Crystal	Space group	Functional	ΔHf [eV per atom]
LaFePS	P4/nmm	PBEsol	-1.18